otherwise H-covered Ge(001)-2×1, reaction GeH4(g) → GeH3* + H* (dissociative adsorption; GeH3 goes to the Ge atom and H to the Sn atom) at the two atoms of one dimer (bare Ge and bare Sn), 2.56 nm² cell
functional: HSE06-D3(BJ)//r2SCAN+rVV10
remark: r2SCAN+rVV10 missed its lab check on barriers; other bonds change too; the product isn't quite the equation's
ΔE‡_rev: 0.79 eV

the Σ65 (11 3 0)[001] symmetric tilt grain boundary in bcc Ta
functional: RPBE
remark: not checked against measurements
separation energy: 3.40 J/m²

gas-phase fragmentation of As(SiH3) into atomic arsenic and SiH3
functional: ωB97M-V//ωB97X-D3(BJ)
remark: not checked against measurements
0 K bond dissociation energy: 2.48 eV

perovskite polymorph of BaZrO3, (111)-oriented film under 0% biaxial strain, space group C2/m, pseudocubic setting with a ≤ b ≤ c
functional: PBEsol on r2SCAN+rVV10 geometries
remark: not checked against measurements; its symmetry isn't settled
average a-axis dynamical effective charge of oxygen: -2.95 e
average Born effective charge of O along the b axis: -2.95 e
site-averaged BEC of O along c: -2.96 e

CH3CH(CH3)NC(CH3)NC(CH2)CH2* + O* → CH3C(CH3)NC(CH3)NC(CH2)CH2* + OH* step on the (111) surface of Cu
functional: RPBE//rev-vdW-DF2
remark: not checked against measurements
reaction energy with each species adsorbed separately: -0.18 eV

4H-SiC [P63mc, no. 186], As(Si)-O(i) complex, 4H polytype, charge 0, spin 1/2, on the quasi-cubic site of Si, about C1 symmetry, nucleus: Si with 1 O at 1.63 Å and 3 C at 1.85 to 1.87 Å, with the most spin
functional: PBEsol on HSE06 geometries
remark: this charge is never the stable one; probably depends on the cell's size; the isotropic part lacks core polarization
isotropic part of the ²⁹Si hyperfine tensor: -97.9 MHz
anisotropic ²⁹Si hyperfine constant b (A∥ = a + 2b): -14.5 MHz

monoclinic HfO2 [P21/c, no. 14], F(O)-N(i) complex, q = 0, 3-fold coordinated O site, host O–Hf bond lengths 2.04–2.14 Å
functional: DFT (r2SCAN)
remark: such values missed their lab check
initial-state O 1s core-level binding energy shift relative to the pristine crystal for an atom 0.7 Å from the defect center: 1.11 eV
initial-state O 1s core-level binding energy shift relative to the pristine crystal for an atom 2.4 Å from the defect center: -0.02 eV
initial-state O 1s core-level binding energy shift relative to the pristine crystal for an atom 2.7 Å from the defect center: -0.26 eV
initial-state O 1s core-level binding energy shift relative to the pristine crystal for an atom 3.0 Å from the defect center: 0.15 eV
initial-state O 1s core-level binding energy shift relative to the pristine crystal for an atom 3.1 Å from the defect center: 0.08 eV
initial-state O 1s core-level binding energy shift relative to the pristine crystal for an atom 3.2 Å from the defect center: -0.09 eV

CH3C(CH2)C(CH3)CH3 adsorbed on Ru/Si-terminated CsCl-type RuSi(110)
functional: optB88-vdW//rev-vdW-DF2
remark: the same calculation in rev-vdW-DF2 missed its lab check
energy of formation from CH4(g) and H2(g): 4.10 eV

gas-phase reaction Al(CH3CH(CH3)O)(N(CH3)2)2 → AlH(N(CH3)2)2 + CH3C(CH3)O
functional: CCSD(T)//PBE0-D3(BJ)
remark: not checked against measurements
298 K enthalpy of reaction: 177.0 kJ mol⁻¹

unmodified cobalt (0001), ordered monolayer of the thiol C11H24S (R-SH → RS* + ½ H2, R = undecyl)
functional: rev-vdW-DF2
remark: this kind of calculation missed its lab check
surface density that minimises the energy per adsorbed molecule (3.81, 4.76 and 5.44 compared): 5.44 molecules/nm²

ZrB2 [P6/mmm, no. 191], point defect H(i), H absorbed from H2 gas into its preferred site, coordinated to 1 B
functional: PBEsol on rescaled r2SCAN geometries
remark: not checked against measurements
dissolution energy neglecting zero-point vibrations: 1.20 eV
ΔE_sol (with r2SCAN ZPE correction): 1.34 eV

gas-phase reaction [Ga(NMe2)]2 → 2 Ga(NMe2)
functional: a collision-limit estimate on ωB97M-V//PBE0-D3(BJ)
remark: not checked against measurements
upper bound on log10(k∞/s⁻¹) at 200 °C: 9.2
upper bound on log10(k∞/s⁻¹) at 300 °C: 10.8
upper bound on log10(k∞/s⁻¹) at 400 °C: 11.9

clean TiSi2(001) with the C54 structure, reaction Ru(tmm)(CO)3 → Ru(tmm)(CO)2* + CO* (Ru(tmm)(CO)3 = tricarbonyl(trimethylenemethane)ruthenium) at a full inhibitor layer of acetylacetone (enol) (bound by Hacac → C5H7O2* + H*; 2.6 per nm²), A = 1.57 nm² per cell
functional: optB88-vdW//r2SCAN+rVV10
remark: not checked against measurements; a higher saddle may lie on the way; from a constrained structure, not a true saddle; the inhibitors move aside, over an unknown barrier; the slab has a lower form
ΔE‡ relative to the separated reactants: 1.85 eV
surface reaction barrier starting from the adsorbed state: 2.49 eV
shift of the transition-state energy by the inhibitor, inhibited less uninhibited surface, each at its best site: 4.03 eV

W(110) (clean surface), Si atom (in H7NSi3; bonded to 2 H and N, and to 2 W of the surface; Si-N 1.83 Å, Si-surface W 2.51 to 2.70 Å) of reacted trisilylamine (split into H8NSi3 (on W) and H (on W)), adsorbed at a surface density of 0.88 × 10¹⁴ per cm²
functional: RPBE ΔSCF on r2SCAN+rVV10 geometries
remark: its lab check passed, but had no case like this; other products may be lower
Fermi-referenced Si 2p3/2 XPS binding energy calibrated to a single measured peak: 100.12 eV

Mo(110) (clean surface), C atom (bonded to 3 H and Al, and to Mo of the surface; one of 3 alike) of intact adsorbed AlMe3, adsorbed at a surface density of 0.89 × 10¹⁴ per cm²
functional: RPBE ΔSCF on r2SCAN+rVV10 geometries
remark: its lab check passed, but had no case like this; at best metastable, as a reacted form is lower
Fermi-referenced C 1s XPS binding energy calibrated to a single measured peak: 283.51 eV

a free-standing (001) film of 6 cation layers cut from polar orthorhombic (Pca21) Hf0.5Zr0.5O2, polar axis c, Hf and Zr in alternate planes, 1×2 cell, with 2 × (OH⁻ added on the positive face and H⁺ added on the negative face), doped with 1 La for Hf and 1 interstitial H per 53 Å² cell, dopants in the middle layers
functional: r2SCAN on r2SCAN+rVV10 geometries
remark: not checked against measurements; includes a lasting rearrangement of the host; sensitive to the arrangement of H; its sign can depend on which middle layer the dopants took
doping-induced change in the vacuum level difference (positive polar surface minus negative polar surface): -0.99 eV

(0001) slab in vacuum with 7 cation layers cleaved from bulk wurtzite AlN (space group P6_3mc), 2×2 surface unit cell (33 Å²) with 3 each of OH⁻ and H⁺ adsorbed on the positive and negative sides, respectively
functional: r2SCAN+rVV10
remark: not checked against measurements
average Bader charge on the cations of cation plane 1, counting from the surface with positive polarization charge: 2.44 e
average Bader charge on the cations of cation plane 2, counting from the surface with positive polarization charge: 2.42 e
average Bader charge on the cations of cation plane 3, counting from the surface with positive polarization charge: 2.41 e
average Bader charge on the cations of cation plane 4, counting from the surface with positive polarization charge: 2.41 e
average Bader charge on the cations of cation plane 5, counting from the surface with positive polarization charge: 2.41 e
average Bader charge on the cations of cation plane 6, counting from the surface with positive polarization charge: 2.41 e

the aqueous cleavage of the Si-N bond of Si(OSiH3)2(OH)-NHSiH3 (a cluster model of silicon oxynitride) by HF2⁻, 3 further explicit waters, etchant at 1 mol/L, associative path
functional: r2SCAN-D4/SMD//B3LYP-D4
remark: this method missed its lab check
ΔGRC relative to isolated reactants (T = 25 °C): 9.8 kJ mol⁻¹
Gibbs free energy of the first transition state (Si-F bond formation) relative to the separated reactants at 25 °C: 49.6 kJ mol⁻¹
free energy ΔG of the reaction intermediate referenced to infinitely separated reactants (adduct, 25 °C): 3.4 kJ mol⁻¹
ΔG(isolated reactants → transition state 2) for cleavage of the Si–N bond at 25 °C: 7.2 kJ mol⁻¹
Gibbs free energy of the product complex relative to the separated reactants at 25 °C: -21.0 kJ mol⁻¹

reaction AlF3(g) + SiH4(g) → Al(SiH3)F2(g) + HF(g)
functional: transition-state theory with Eckart tunneling on r2SCAN-D4//ωB97X-D3(BJ)
remark: not checked against measurements
log₁₀ of the rate coefficient in cm³ molecule⁻¹ s⁻¹ at 100 °C in the high-pressure limit: -31.9
log₁₀ of the rate coefficient in cm³ molecule⁻¹ s⁻¹ at 200 °C in the high-pressure limit: -27.7
log₁₀ of the rate coefficient in cm³ molecule⁻¹ s⁻¹ at 300 °C in the high-pressure limit: -24.9
log₁₀ of the rate coefficient in cm³ molecule⁻¹ s⁻¹ at 400 °C in the high-pressure limit: -22.9

amorphous InGaZnO_x (In/Ga/Zn molar ratio 1/3/2), O atom (bonded to 1 In and 2 Ga; 3.36 Å from the defect) at interstitial H (charge -1; as a hydroxyl; nearest metals Zn at 2.5 Å, In at 2.7 Å, Ga at 2.8 Å, In at 2.8 Å and In at 3.0 Å)
functional: DFT (r2SCAN)
remark: such values missed their lab check; a learned potential made the glass; metals trap two of the electrons, and in HSE06 such forms are almost never as stable as charge +1; includes a lasting rearrangement of the glass
¹⁷O quadrupolar coupling constant C_Q: 4.47 MHz
electric-field-gradient (EFG) asymmetry η: 0.27

amorphous Al2SiO5, one H2O molecule, at one cell's bottleneck, centred 1.8 Å from the nearest atom of the undisturbed glass, closest contact H to O 1.56 Å, at the transition state
functional: r2SCAN+rVV10
remark: a learned potential made the glass; bonds of the glass change; for the intact gas, which may also react with the glass
highest harmonic normal-mode frequency of the gas species with the glass network fixed: 3730 cm-1
2nd highest harmonic eigenfrequency of the guest with the glass immobilised: 3370 cm-1
harmonic vibrational frequency of the guest's 3rd highest mode with the glass atoms frozen: 1660 cm-1
rigid-host harmonic frequency ω of guest mode 4 (in descending order of frequency): 710 cm-1
rigid-host harmonic frequency ω of guest mode 5 (in descending order of frequency): 610 cm-1
rigid-host harmonic frequency ω of guest mode 6 (in descending order of frequency): 480 cm-1

strontium-doped ZrO2 in the polar Pca2_1 phase, Sr on 3.12% of cation sites with compensating V_O on 1.56% of O sites, -2% biaxially strained (111) film, disorder represented by a single Zr31SrO63 SQS, concerted polarization flip via Pbcm as the oxygens pass between cations from one side of their plane to the other
functional: DFT (r2SCAN)
remark: not checked against measurements
polarisation switching barrier: 125.3 meV per formula unit
total energy change on polarization reversal with the dopant configuration frozen: -1.1 meV per formula unit
Ps = ΔP/2 along the c axis: 63.7 μC cm⁻²

amorphous InGaZnO4 of low density (5.53 g/cm³), Zn atom (bonded to 5 O at 1.88 to 2.47 Å), defect-free, quenched sample 3
functional: LAK on r2SCAN geometries
remark: such values missed their lab check; a learned potential made the glass
⁶⁷Zn C_Q: 21.8 MHz

one N2 molecule on free-standing monolayer 1H-MoS2 with one S vacancy in the upper face, in its physisorption well on the upper side
functional: r2SCAN+rVV10
N-N bond length in the molecule: 1.099 Å
largest shift in position of a sheet atom: 0.00 Å
net magnetic moment: 0.00 Bohr magnetons